We ran rev-vdW-DF2 on the band of the Hf-O stretch of O bonded to Hf and Ta (one mode per cell) at the reacting site after the step Ta-O-H* + HfCl4 → Ta-O-HfCl3* + HCl (earlier: TaCl5 binds at O-H and loses Cl as HCl, then H2O replaces the grafted group's Cl with OH, releasing HCl (four times)) on (101) surface of α-cristobalite SiO₂ with 4.9 Q³ silanols/nm² (cell covering 1.6 square nanometres) (remark: the product may have lower forms) and found that its mean bond distance of the stretching bonds is 2.013 angstrom.